DFT results

HSE06 gives Sn on Hf's site next to interstitial Li in monoclinic HfO2 (P21/c) (net spin 1 μB at charge 0 and 0 μB at charge -1, in a metastable form at charge 0) (remark: one charge is never the lowest (negative U); such barriers missed their lab check, and real ones can be far lower) a ΔEb for electron capture, q = 0 (classical, from potential energy curves along the configuration coordinate) of 0.09 eV and a Marcus electron-capture barrier, q = 0 of 0.07 eV.
HISS predicts that Se on O's site in monoclinic ZrO2 (P21/c) (on the O site with 4 Zr neighbours at a mean 2.21 Å, net spin 0 μB at charge +4 and 1 μB at charge +3, in a metastable form at charge +3) (remark: it has rearranged away from the named sites; one charge is never the lowest (negative U); the carrier changes its orbital on the way; the host also self-traps holes; such barriers missed their lab check, and real ones can be far lower) has a hole capture barrier Eb (classical, CCD, initial charge state q = +3) of 0.16 eV and a Marcus barrier for hole capture in charge state +3 of 0.17 eV.
DD-r2SCAN predicts that antisite carbon on the silicon sublattice next to the silicon vacancy (C_{Si}–V_{Si}) in 4H-SiC (hk configuration on the Si sublattice, M = 0 μB (q = 0) and 1 μB (q = -1), metastable geometry in the -1 charge state) (remark: the spin is unsure; may be a broken-symmetry spin state; from an extrapolated curve; such barriers missed their lab check, and real ones can be far lower) has a hole capture barrier Eb (classical, CCD, initial charge state q = -1) of 1.57 eV.
HSE06 gives a carbon atom occupying an oxygen lattice site next to the lithium interstitial (C_{O}–Li_{i}) in alpha-quartz SiO2 (total magnetic moment 1 μB for q = 0 and 0 μB for q = -1) (remark: from an extrapolated curve; such barriers missed their lab check, and real ones can be far lower) a hole capture barrier Eb (classical, CCD, initial charge state q = -1) of 2.25 eV.
DD-r2SCAN gives substitutional bismuth next to a native silicon interstitial (Bi_{Si}–Si_{i}) in c-Si (total magnetic moment 1 μB for q = +2 and 0 μB for q = +1, metastable configuration at q = +1) (remark: one charge is never the lowest (negative U); it has rearranged away from the named sites; the pair isn't bound at some charges; from an extrapolated curve; such barriers missed their lab check, and real ones can be far lower) a hole capture barrier Eb (classical, CCD, initial charge state q = +1) of 0.01 eV.
r2SCAN predicts that a zirconium atom occupying a gallium lattice site next to the oxygen vacancy (Zr_{Ga}–V_{O}) in β-Ga2O3 (C2/m) (on a 6-coordinated Ga (⟨Ga–O⟩ = 2.00 Å) and a 4-coordinated O (⟨O–Ga⟩ = 2.01 Å), M = 1 μB (q = +2) and 0 μB (q = +1), metastable structure at q = +2, +1) (remark: one charge is never the lowest (negative U); the pair isn't bound at some charges; the host also self-traps holes; such barriers missed their lab check, and real ones can be far lower) has a hole capture barrier Eb (classical, CCD, initial charge state q = +1) of 0.03 eV and a Marcus barrier for hole capture in charge state +1 of 0.03 eV.
HISS predicts that the oxygen vacancy (V_{O}) in tetragonal rutile SnO2 (total magnetic moment 1 μB for q = +1 and 0 μB for q = 0) (remark: such barriers missed their lab check, and real ones can be far lower) has a ΔEb for electron capture, q = +1 (classical, from potential energy curves along the configuration coordinate) of 0.00 eV, a Marcus electron-capture barrier, q = +1 of 0.01 eV, a hole capture barrier Eb (classical, CCD, initial charge state q = 0) of 1.08 eV and a Marcus barrier for hole capture in charge state 0 of 1.33 eV.
HSE06 predicts that a zinc atom occupying an aluminum lattice site next to the nitrogen vacancy (Zn_{Al}–V_{N}) in w-AlN (total magnetic moment 1 μB for q = +1 and 0 μB for q = 0) (remark: such barriers missed their lab check, and real ones can be far lower) has a ΔEb for electron capture, q = +1 (classical, from potential energy curves along the configuration coordinate) of 2.10 eV, a Marcus electron-capture barrier, q = +1 of 2.07 eV, a hole capture barrier Eb (classical, CCD, initial charge state q = 0) of 0.06 eV and a Marcus barrier for hole capture in charge state 0 of 0.03 eV.
HISS gives a chromium atom occupying a germanium lattice site (Cr_{Ge}) in rutile GeO2 (total magnetic moment 2 μB for q = 0 and 3 μB for q = -1) (remark: such barriers missed their lab check, and real ones can be far lower) a ΔEb for electron capture, q = 0 (classical, from potential energy curves along the configuration coordinate) of 1.43 eV, a Marcus electron-capture barrier, q = 0 of 1.49 eV, a hole capture barrier Eb (classical, CCD, initial charge state q = -1) of 0.15 eV and a Marcus barrier for hole capture in charge state -1 of 0.13 eV.
r2SCAN predicts that C on Si's site next to a vacancy of N in β-Si3N4 (P63/m) (on the N site with 3 Si neighbours at a mean 1.73 Å, net spin 1 μB at charge 0 and 0 μB at charge -1, in a metastable form at charge -1) (remark: such barriers missed their lab check, and real ones can be far lower) has a ΔEb for electron capture, q = 0 (classical, from potential energy curves along the configuration coordinate) of 0.11 eV, a Marcus electron-capture barrier, q = 0 of 0.01 eV, a hole capture barrier Eb (classical, CCD, initial charge state q = -1) of 0.74 eV and a Marcus barrier for hole capture in charge state -1 of 0.67 eV.
DD-r2SCAN predicts that vanadium (V, which isn't a vacancy) on Ti's site in anatase TiO2 (I41/amd) (net spin 1 μB at charge +2 and 0 μB at charge +1) (remark: the same atoms are lower as another defect; such barriers missed their lab check, and real ones can be far lower) has a ΔEb for electron capture, q = +2 (classical, from potential energy curves along the configuration coordinate) of 0.50 eV.
DD-r2SCAN gives a bismuth atom occupying a zinc lattice site (Bi_{Zn}) in wurtzite ZnO (total magnetic moment 1 μB for q = +2 and 0 μB for q = +1) (remark: from an extrapolated curve; such barriers missed their lab check, and real ones can be far lower) a ΔEb for electron capture, q = +2 (classical, from potential energy curves along the configuration coordinate) of 1.17 eV.
r2SCAN gives a carbon atom occupying an oxygen lattice site (C_{O}) in cubic In2O3 (total magnetic moment 1 μB for q = +3 and 0 μB for q = +2) (remark: it has rearranged away from the named sites; a lower state was found; one charge is never the lowest (negative U); from an extrapolated curve; such barriers missed their lab check, and real ones can be far lower) a ΔEb for electron capture, q = +3 (classical, from potential energy curves along the configuration coordinate) of 0.00 eV and a Marcus electron-capture barrier, q = +3 of 0.00 eV.